r2SCAN+rVV10//rev-vdW-DF2 run on reaction MoH2(EtCp)2* → MoH(EtCp)2* + H* on Mo(110) precovered with 1.7 (EtCp) per nm², 1.75 nm² cell (remark: the same calculation in rev-vdW-DF2 missed its lab check on clean surfaces' barriers; an adsorbate's ring lies on the surface, and has nearly left its metal) finished: activation barrier relative to the adsorbed reactant = 0.20 eV
hybrid DFT (HSE06) run on polar orthorhombic hafnium oxide (Pca21), Y-Y pair (Y_{Hf}–Y_{Hf}), charge -1, spin 1/2, about C1 symmetry, nucleus: O with 2 Hf at 2.05 to 2.09 Å and 2 Y at 2.19 to 3.02 Å, 2.67 Å from the atom with the most spin (remark: this charge is never the stable one; the electron may be partly the host's own) finished: p-projected spin magnetization within the atom's PAW sphere = 0.047 electrons
hybrid DFT (HSE06) run on alpha-Al2O3 (R-3c), N on O's site next to Si on Al's site, charge +1, spin 1/2, about C1 symmetry, nucleus: Si with 5 O at 1.77 to 1.91 Å and 1 N at 1.80 Å, part of the defect, 1.8 Å from the atom with the most spin finished: atomic spin population (Voronoi partitioning) = -0.003 electrons, spin-up minus spin-down s occupation in the atom's PAW sphere = -0.004 electrons, p-projected spin magnetization within the atom's PAW sphere = -0.007 electrons, d-orbital spin population in the atom's PAW sphere = 0.002 electrons
hybrid DFT (HSE06) run on m-zirconia, F-Nb pair (F_{O}–Nb_{Zr}), charge +1, spin 1/2, on the O site with 3 Zr at a mean 2.09 Å, about C1 symmetry, nucleus: Zr with 7 O at 2.05 to 2.31 Å, 3.5 Å from the atom with the most spin finished: atomic spin population (Voronoi partitioning) = 0.003 electrons, spin-up minus spin-down s occupation in the atom's PAW sphere = 0.001 electrons, d-orbital spin population in the atom's PAW sphere = 0.002 electrons
hybrid DFT (HSE06) run on arsenic vacancy (V_As) close to the interface of indium-terminated InAs(001) with HfO2, 5.0 Å into the InAs from interface 1, the upper cation-terminated (001) face of InAs against HfO2, at a site bonded to 4 In (remark: one site in one model; one charge is only metastable; this method missed its lab check) finished: position of the vertical 0 → +1 level above the top of the valence band of InAs = 0.31 eV, Franck-Condon shift in the final state of the 0 → +1 charge transition = 0.50 eV, ΔQ between the relaxed geometries of charge states +1 and 0 = 9.1 amu^½ Å
HSE06 ΔSCF on r2SCAN+rVV10 geometries run on α-cristobalite SiO2(101) surface with 2.4 OSi(CH3)3 and 2.4 OH groups per nm², Zr atom (in a molecule with no bond to the surface; bonded to 4 N) of intact adsorbed Zr(NMe2)4, coverage 0.61 per nm² (remark: not checked against measurements; one of several forms of this termination; less sure for a transition metal in a compound) finished: Zr 3d5/2 CLS relative to Zr bonded to 4 N in gaseous TDMAZ = -0.64 eV
DFT (LDA) run on wurtzite AlN with Mg on 12.5% of the cation sites and Hf on 12.5% of the cation sites, with the dopants filling whole columns along c, stress-free, Al36Mg6Hf6N48 cell, uniform polarization reversal through the layered hexagonal structure (remark: not checked against measurements) finished: switching barrier E_b = 109.8 meV per formula unit, total energy change on polarization reversal with the dopant configuration frozen = 4.5 meV per formula unit, P_s = ΔP/2 along the c axis = 115.6 μC/cm²
LAK run on La on Si's site in a stack of amorphous SiO2 between TaN(001) electrodes with 4.0 more O per nm², 9.6 Å from the electrode's outer plane at interface 1, in the amorphous SiO2, at a site bonded to 4 O, 8.0×10¹³ per cm² (remark: one site in one model; the defect moves or rebonds away from this site; a lone defect's would differ; not checked against measurements) finished: formation energy at the electrode's Fermi level (against double hcp La and Si) = -1.14 eV